Simulation summary

GaMn₃Ru₄ (Pmmm) was studied in r²SCAN, where its bare conduction-electron plasma energy Ep equals 3.96 eV, its lowest of the three principal unscreened plasma energies equals 3.23 eV, its lowest bulk plasmon energy equals 18.91 eV, its fraction of incident sunlight absorbed by an opaque specimen equals 38 %, its visible transmittance T_vis at a film thickness of 10 nm equals 16 % and its energy width ΔE of the hyperbolic window equals 0.00 eV.
Within r²SCAN, AlPtScSi (Cmc2₁) is found to have a bare conduction-electron plasma energy Ep of 3.72 eV, a lowest of the three principal unscreened plasma energies of 3.56 eV, a lowest bulk plasmon energy of 17.62 eV, a fraction of incident sunlight absorbed by an opaque specimen of 47 %, a visible transmittance T_vis at a film thickness of 10 nm of 21 % and an energy width ΔE of the hyperbolic window of 0.00 eV.
Within r²SCAN, Hf5In3 (P4/mmm) is found to have a bare conduction-electron plasma energy Ep of 3.95 eV, a lowest of the three principal unscreened plasma energies of 2.60 eV, a lowest bulk plasmon energy of 14.63 eV, a fraction of incident sunlight absorbed by an opaque specimen of 46 %, a visible transmittance T_vis at a film thickness of 10 nm of 21 % and an energy width ΔE of the hyperbolic window of 0.00 eV.
AlAuZr (P-6m2) was studied in r²SCAN, where its bare conduction-electron plasma energy Ep equals 4.26 eV, its lowest of the three principal unscreened plasma energies equals 3.71 eV, its lowest bulk plasmon energy equals 13.75 eV, its onset of interband transitions equals 0.54 eV, its fraction of incident sunlight absorbed by an opaque specimen equals 49 % and its visible transmittance T_vis at a film thickness of 10 nm equals 24 %.
Within r²SCAN, Au₂RhZr (P4/nmm) is found to have a bare conduction-electron plasma energy Ep of 4.85 eV, a lowest of the three principal unscreened plasma energies of 4.75 eV, a lowest bulk plasmon energy of 11.69 eV, a fraction of incident sunlight absorbed by an opaque specimen of 45 %, a visible transmittance T_vis at a film thickness of 10 nm of 20 % and an energy width ΔE of the hyperbolic window of 0.00 eV.
cubic cobalt diselenide (Pa-3) was studied in r²SCAN, where its bare conduction-electron plasma energy Ep equals 2.57 eV, its fraction of incident sunlight absorbed by an opaque specimen equals 57 %, its visible transmittance T_vis at a film thickness of 10 nm equals 28 % and its average interband dielectric loss factor ε″ over the 800–2500 nm band equals 15.
Within r²SCAN, Ti5NbSn2 (P-4m2) is found to have a bare conduction-electron plasma energy Ep of 2.70 eV, a lowest bulk plasmon energy of 16.97 eV, a LSPR quality factor −ε′/ε″ (λ = 633 nm) of 0.05, a fraction of incident sunlight absorbed by an opaque specimen of 42 %, a visible transmittance T_vis at a film thickness of 10 nm of 23 % and an energy width ΔE of the hyperbolic window of 0.00 eV.
CuPdPt₆ (Fm-3m) was studied in r²SCAN, where its bare conduction-electron plasma energy Ep equals 6.96 eV, its LSPR quality factor −ε′/ε″ (λ = 633 nm) equals 1.0, its fraction of incident sunlight absorbed by an opaque specimen equals 21 %, its visible transmittance T_vis at a film thickness of 10 nm equals 19 % and its average interband dielectric loss factor ε″ over the 800–2500 nm band equals 54.
Ti2MoZn (Fm-3m) was studied in r²SCAN, where its bare conduction-electron plasma energy Ep equals 4.30 eV, its lowest bulk plasmon energy equals 9.57 eV, its LSPR quality factor −ε′/ε″ (λ = 633 nm) equals 0.35, its fraction of incident sunlight absorbed by an opaque specimen equals 38 %, its visible transmittance T_vis at a film thickness of 10 nm equals 21 % and its average interband dielectric loss factor ε″ over the 800–2500 nm band equals 40.
GaSe₄Th₅ (I4/m) was studied in r2SCAN+rVV10, where its bare conduction-electron plasma energy Ep equals 3.83 eV, its lowest of the three principal unscreened plasma energies equals 3.23 eV, its lowest bulk plasmon energy equals 13.34 eV, its LSPR quality factor −ε′/ε″ (λ = 633 nm) equals 0.44, its fraction of incident sunlight absorbed by an opaque specimen equals 41 % and its visible transmittance T_vis at a film thickness of 10 nm equals 46 %.
Within r²SCAN, Bi₃Ca₂O₂Sc₄ (I4/mmm) is found to have a bare conduction-electron plasma energy Ep of 1.94 eV, a lowest of the three principal unscreened plasma energies of 0.56 eV, a lowest bulk plasmon energy of 14.27 eV, a fraction of incident sunlight absorbed by an opaque specimen of 65 %, a visible transmittance T_vis at a film thickness of 10 nm of 53 % and an energy width ΔE of the hyperbolic window of 0.00 eV.
Within r²SCAN, InIr (C2/m) is found to have a bare conduction-electron plasma energy Ep of 3.77 eV, a lowest of the three principal unscreened plasma energies of 2.27 eV, a lowest bulk plasmon energy of 12.87 eV, a LSPR quality factor −ε′/ε″ (λ = 633 nm) of 0.09, a fraction of incident sunlight absorbed by an opaque specimen of 43 % and a visible transmittance T_vis at a film thickness of 10 nm of 27 %.
Within r2SCAN+rVV10, K4Sb3 (Cmcm) is found to have a bare conduction-electron plasma energy Ep of 1.33 eV, a lowest of the three principal unscreened plasma energies of 0.35 eV, a lowest bulk plasmon energy of 1.13 eV, an onset of interband transitions of 0.81 eV, a width of the transparency window above the plasmon of 0.00 eV and a fraction of incident sunlight absorbed by an opaque specimen of 74 %.
Within r²SCAN, AlMoSi (P3₂12) is found to have a bare conduction-electron plasma energy Ep of 2.95 eV, a lowest of the three principal unscreened plasma energies of 2.40 eV, a lowest bulk plasmon energy of 20.52 eV, a fraction of incident sunlight absorbed by an opaque specimen of 55 %, a visible transmittance T_vis at a film thickness of 10 nm of 29 % and an energy width ΔE of the hyperbolic window of 0.01 eV.
Within r2SCAN+rVV10, BaSrGa (I4mm) is found to have a bare conduction-electron plasma energy Ep of 3.32 eV, a lowest of the three principal unscreened plasma energies of 2.50 eV, a lowest bulk plasmon energy of 9.15 eV, a LSPR quality factor −ε′/ε″ (λ = 633 nm) of 0.54, a fraction of incident sunlight absorbed by an opaque specimen of 41 % and a visible transmittance T_vis at a film thickness of 10 nm of 44 %.
Within r²SCAN, Ge₂Ni₃ (R-3m) is found to have a bare conduction-electron plasma energy Ep of 2.67 eV, a lowest of the three principal unscreened plasma energies of 2.51 eV, a lowest bulk plasmon energy of 18.71 eV, a LSPR quality factor −ε′/ε″ (λ = 633 nm) of 0.56, a fraction of incident sunlight absorbed by an opaque specimen of 39 % and a visible transmittance T_vis at a film thickness of 10 nm of 28 %.